We ran r2SCAN with HSE06 band edges on Mn on Ti's site in La2TiO5 (Pnma) (remark: further charges may be stable) and found that its unpaired electrons (charge +1) is 2, its unpaired electrons (charge 0) is 3, its unpaired electrons (charge -1) is 4 and its unpaired electrons (charge -2) is 5.

We ran r2SCAN with HSE06 band edges on Sr vacancy in Sr2CuO2Br (R-3m) and found that its unpaired electrons (charge 0) is 2, its unpaired electrons (charge -1) is 1 and its unpaired electrons (charge -2) is 0.00.